First-principles data

We ran TM on an I atom occupying a Cl lattice site (site 3 of 4) in triclinic SrCl4 (space group P-1) (substituted fraction x = 1/24) (remark: doubtful: it includes the strain energy of another functional's geometry) and found that its substitution energy is -0.35 eV.
When Ga substituting for Ge (site 2 of 4) in SnGe2Se2Te (space group P3m1) (1 in 12) is calculated with PET-OMat-S (machine-learned potential), the substitution energy is -0.14 eV.
When Y substituting for Sc in Sc2Pd8Te (space group P4/mmm) (1 in 6) is calculated with GGA-PBEsol, the substitution energy is 0.14 eV.
We ran MACE-MPA-0 (machine-learned potential) on a Sb atom occupying a Sn lattice site in cubic CuSn2 (space group Fm-3m) (substituted fraction x = 1/16) and found that its substitution energy is 0.10 eV.
We ran GGA-PBEsol on Cd substituting for Mn in B2 NiMn (space group Pm-3m) (1 in 16) and found that its substitution energy is 0.05 eV.
When a Se atom occupying an O lattice site (next to 2 Ta) in cubic pyrochlore Ca2Ta2O7 (substituted fraction x = 1/28) is calculated with MACE-MPA-0 (machine-learned potential), the substitution energy is 6.28 eV.
We ran LDA on a Sn atom occupying a S lattice site in CdI2-type SiS2 (substituted fraction x = 1/48) (remark: doubtful: it includes the strain energy of another functional's geometry) and found that its substitution energy is 3.48 eV.
When a substitutional C dopant (site 6 of 9) in monoclinic Si (space group P21/m) (substituted fraction x = 1/36) is calculated with r2SCAN+SOC (remark: doubtful: it includes the strain energy of another functional's geometry), the substitution energy is 1.63 eV.
When Hf substituting for Ti (next to 12 Co, 2 Ta and 2 Ti) in Ti2TaMoCo8 (space group Pmm2) (1 in 4) is calculated with r²SCAN (remark: doubtful), the substitution energy is -0.14 eV.
We ran vdW-DF3-opt1 on an Au atom occupying a Zn lattice site (site 3 of 3) in orthorhombic Sr4PdZn3 (space group Pmm2) (substituted fraction x = 1/12) (remark: doubtful: it includes the strain energy of another functional's geometry) and found that its substitution energy is -1.22 eV.
We ran r²SCAN on Se substituting for Br (4-fold site) in RbBr2Cl (space group P-1) (1 in 12) (remark: doubtful: it includes the strain energy of another functional's geometry) and found that its substitution energy is 1.15 eV.
We ran HSE06+D3(BJ) on a Sb atom occupying a Se lattice site (site 2 of 4) in 6R-TaSe2 (substituted fraction x = 1/16) and found that its substitution energy is 2.17 eV.
When a Mn atom occupying a vanadium lattice site (site 2 of 3) in orthorhombic V5B6 (space group Cmmm) (substituted fraction x = 1/20) is calculated with GGA-PBEsol, the substitution energy is 1.01 eV.
We ran r2SCAN+D3(BJ)-ATM on a N atom occupying a C lattice site in tetragonal Si2C (space group I41/amd) (substituted fraction x = 1/10) and found that its substitution energy is 0.28 eV.
When an Ag atom occupying an Au lattice site in purple plague (AuAl2) (substituted fraction x = 1/8) is calculated with r²SCAN, the substitution energy is 1.49 eV.
We ran TM on Sb substituting for As in MgSiPAs (space group I212121) (1 in 10) (remark: doubtful: it includes the strain energy of another functional's geometry) and found that its substitution energy is 0.86 eV.
When Ge substituting for Si in CaAlSi (space group I41md) (1 in 10) is calculated with GGA-PBEsol, the substitution energy is -0.20 eV.
When a N atom occupying a P lattice site (site 2 of 3) in rhombohedral Al7P3AsSb3 (space group R3m) (substituted fraction x = 1/9) is calculated with GGA-PBEsol (remark: doubtful: it relaxed to a cell whose proportions differ from the given one's by over 8%), the substitution energy is 0.49 eV.
When a Na atom occupying a Si lattice site in fluorite-type CoSi2 (substituted fraction x = 1/16) is calculated with vdW-DF3-opt2, the substitution energy is 3.13 eV.
When a Ni atom occupying a Pd lattice site in cubic PdSe2 (space group Pa-3) (substituted fraction x = 1/8) is calculated with r²SCAN, the substitution energy is 0.18 eV.
When an As atom occupying a Po lattice site in tetragonal ThOPo (space group P4/nmm) (substituted fraction x = 1/8) is calculated with PET-MAD-S 1.6 (machine-learned potential), the substitution energy is 0.61 eV.
When an Y atom occupying a Pt lattice site in niggliite (PtSn) (substituted fraction x = 1/16) is calculated with HSE (remark: doubtful), the substitution energy is 1.74 eV.
When a Pb atom occupying a Sn lattice site in hexagonal Ba4CaAl5Sn (space group P-6m2) (substituted fraction x = 1/4) is calculated with r2SCAN+rVV10, the substitution energy is 0.12 eV.
When an Au atom occupying a Cu lattice site in tetragonal Ti2CuSn (space group P4/mmm) (substituted fraction x = 1/8) is calculated with r²SCAN, the substitution energy is -0.56 eV.